Computed values

Q: What does ωB97M-V//ωB97X-D3(BJ) give for the ionizing electron–HONO collision producing NO + OH⁺ + 2e in the gas phase (parent molecule: nitrous acid)?
A: The thermochemical threshold Eth(0 K) is 15.04 eV.